According to ωB97M-V//r²SCAN+rVV10, bis(cyclopentadienyl)dimethylhafnium adsorbed on SiOCH model surface of methylated a-SiO₂ (2.8 Si-CH₃/nm², 1.4 OH/nm²) (1.45 nm² supercell) (remark: not checked against measurements; one patch of a glass that a learned potential made; the slab may have a lower form) has an energy of molecular adsorption, with negative values meaning bound of -0.83 eV.